Simulation summary

Within Boltzmann equation in r2SCAN, NiZr(BO₃)₂ in R3̄, #148 (temperature: 300) (remark: without scattering by spins) is found to have an orientation-averaged phonon thermal conductivity at 300 K from r²SCAN Boltzmann transport calculations of 9.06 W/mK, a lowest directional κ_L at 300 K (r2SCAN, phonon BTE) of 8.29 W/mK and a lattice thermal conductivity anisotropy ratio κ_max/κ_min at 300 K (BTE, r2SCAN) of 1.14. Within r2SCAN+U, HfV(BO₃)₂ in R3̄, #148 is found to have a shear modulus G of 81 GPa and a modulus of elasticity of 209 GPa. MgZn7O8 in P3m1 was studied in r2SCAN, where its density equals 5.36 g/cc, its energy above the convex hull of competing phases equals 12 meV per atom and its atomisation energy per atom equals 3.96 eV atom⁻¹. Within HSE06, CaHgO₂ in R3̄m, #166 is found to have a computed smallest direct gap of 4.21 eV. Ag2ZnGa in Pmm2 was studied in r2SCAN+rVV10, where its formation enthalpy equals 0.0 eV atom⁻¹. Within r2SCAN+rVV10, HgZnSiSe₄ in I4̄, #82 is found to have an incompressibility of 40 GPa. Within DD-RSH-CAM with spin-orbit coupling, InP is found to have a computed bandgap difference (lowest direct − fundamental, DD-RSH-CAM) of 0.00 eV. Within r2SCAN, Ti₆NbCN₆ in R3m, #160 is found to have a formation enthalpy of -1.7 eV atom⁻¹. BaMgZn12 in Fm-3c was studied in r2SCAN, where its net magnetic moment μ equals 0.0 μB per atom. Within r2SCAN, Ni2RhIr2 in C2/m is found to have a density of 15.79 g/cc, an energy above the convex hull of competing phases of 32 meV per atom, an atomisation energy per atom of 5.79 eV atom⁻¹ and a density of states at the Fermi level of 1.09 per eV per atom. a Na₄Au₂O(101) slab in I4/mmm, #139 was studied in r2SCAN, where its surface formation energy equals 0.4 J m-2. NdAsSe in Amm2 was studied in r2SCAN+rVV10, where its shear modulus G equals 45 GPa and its modulus of elasticity equals 112 GPa. Ti4Nb2GaAlH2 in I4/mmm was studied in PBEsol, where its density equals 5.94 g/cc, its energy above the convex hull of competing phases equals 36 meV per atom and its density of states at the Fermi level equals 0.85 per eV per atom. ZnSb₂O₄ in P4₂/mbc, #135 was studied in an independent-particle absorption spectrum (r2SCAN, shifted to HSE06's gap), where its computed energy of the absorption threshold above the fundamental gap equals 0.14 eV, its birefringence at 589 nm equals 0.069 and its refractive index at a wavelength of 589 nm equals 2.15. Within r2SCAN, Ag₂Cd₂Ga₂Te₃Se₃ in C2, #5 is found to have a computed smallest direct gap of 0.70 eV. Within HSE06, Ba₂SbO₂(AsO₄) in Cc, #9 is found to have a formation enthalpy of -2.1 eV atom⁻¹.